Calculated properties

DFT-PBEsol run on GeSiTi in No. 22, (110) facet, 6.3-Å-thick slab finished: average nearest-neighbor distance = 2.456 Å, slab thickness between the outermost nuclei = 5.938 Å, minimum distance between any two atoms = 2.407 Å